Computed values

When a lead dopant on a molybdenum site (Pb_Mo) in 3R-MoS₂ (R3m) is calculated with r2SCAN+rVV10 (remark: the spin is unsure), the unpaired electrons (charge -1) is 1, the unpaired electrons (charge -2) is 0.0 and the local moment on the Pb atom (charge -1, in its PAW sphere) is 0.02 μB.
When vanadium (V, which isn't a vacancy) on In's site in InAl3P4 (P-43m) (an ordered alloy) is calculated with r2SCAN, the unpaired electrons (charge +1) is 1, the unpaired electrons (charge 0) is 2, the unpaired electrons (charge -1) is 3, the local moment on the V atom (charge +1, in its PAW sphere) is 1.16 μB, the local moment on the V atom (charge 0, in its PAW sphere) is 1.88 μB and the local moment on the V atom (charge -1, in its PAW sphere) is 2.33 μB.